According to HSE06 hybrid DFT, substitutional Mo on the Al site (Mo_Al) in corundum (aluminum(III) oxide) (M_tot = 0 μ_B at q = -3, M_tot = 1 μ_B at q = -4, metastable state at q = -3) (remark: a lower electronic state was found; an unsure charge correction; such barriers missed their lab check, and real ones can be far lower) has a classical thermal barrier for electron capture from the 1D configuration-coordinate model, starting charge state -3 of 0.09 eV and an activation barrier for capture of an electron at charge -3, Marcus model of 0.09 eV.